Computed values

formula & symmetry & case & method & remark & result \\
\hline
gas-phase silylation Co(acac)2 + SiH4 → Co(SiH3)(acac) + Hacac & - & Hacac: acetylacetone (enol), acac: acetylacetonate & transition-state theory with Eckart tunneling on PW6B95-D3(BJ)//ωB97X-D3(BJ) & not checked against measurements & log10 rate constant (cm3 molecule-1 s-1, 100 °C, high-P limit) -34.7; log10 rate constant (cm3 molecule-1 s-1, 200 °C, high-P limit) -29.9; log10 rate constant (cm3 molecule-1 s-1, 300 °C, high-P limit) -26.8; log10 rate constant (cm3 molecule-1 s-1, 400 °C, high-P limit) -24.6 \\
amorphous InGaZnO4 of low density (4.75 g/cm³) & - & In atom (bonded to 5 O at 2.09 to 2.31 Å), defect-free, quenched sample 2 & LAK on r2SCAN geometries & such values missed their lab check, which had only other elements; a learned potential made the glass & C_Q(¹¹⁵In) -145 MHz \\
reorganized amorphous HfO2 surface with F after removal of 3.3 O/nm² and addition of 2 F in place of each & - & 1.20 nm² surface cell & HSE06//r2SCAN+rVV10 & a rebuilt layer, which a real surface needn't reach; one patch of a glass that a learned potential made; the slab may be too thin & VBM of the upper half of the slab vs. vacuum -9.77 eV; lowest unoccupied eigenvalue of the upper half of the slab, aligned to the vacuum level -3.41 eV \\
bixbyite indium(III) oxide & Ia-3 & Ca_In center, charge 0, spin 1/2, on the In site with 6 O at a mean 2.18 Å, about C1 symmetry, nucleus: In with 5 O at 2.08 to 2.21 Å, 2.53 Å from the atom with the most spin & r2SCAN on HSE06 geometries & a lower, rearranged state exists & C_Q(¹¹⁵In) 102 MHz; integrated spin magnetization in the atom's Voronoi volume -0.007 electrons \\
bare Cu(111) surface & - & inhibitor layer of iodoethane (bound by EtI → C2H5* + I*), 1.48 nm² supercell & r2SCAN+rVV10 & this method missed its lab check on layers' densities and losses & mean reaction energy of the molecules added between 0 and 0.7 per nm² -1.86 eV; mean reaction energy of the molecules added between 0.7 and 1.3 per nm² -1.90 eV; mean reaction energy of the molecules added between 1.3 and 2 per nm² -1.93 eV; mean reaction energy of the molecules added between 2 and 2.7 per nm² -1.98 eV; mean reaction energy of the molecules added between 2.7 and 3.4 per nm² -0.49 eV \\
isolated Re atom on free-standing monolayer 1H-MoS2 containing a tilt grain boundary of misorientation angle 21.8° made of 5- and 7-membered rings with Mo-Mo homoelemental bonds & - & - & r2SCAN+rVV10 & this method missed its lab check; the saddle is unconfirmed; a second code binds it more weakly & energy of the transition state for crossing the sheet, with the free atom as zero -5.42 eV \\
gaseous Sn(allyl) & - & name: (allyl)tin & binary-encounter-Bethe (BEB) theory on Hartree-Fock orbitals with an ωB97M-V threshold & not checked against measurements & total cross section for ionization by electron impact at 50 eV 12.4 Å²; total cross section for ionization by electron impact at 70 eV 12.3 Å²; total cross section for ionization by electron impact at 100 eV 11.4 Å²; total cross section for ionization by electron impact at 200 eV 8.54 Å²; total cross section for ionization by electron impact at 500 eV 4.79 Å²; total cross section for ionization by electron impact at 1000 eV 2.85 Å² \\
pseudomorphic Ta overlayer on Au(111) & - & 2 ML thick & r2SCAN+rVV10 & - & work function 5.07 eV; d_min between first-ML atoms and substrate Au 2.85 angstrom; net atomic charge from Bader analysis, per first-layer atom 0.47 e; size of the outermost atomic layer's Hirshfeld spin moment, per atom 0.00 Bohr magnetons; top-layer d-band center, ε_d − E_F 1.21 eV \\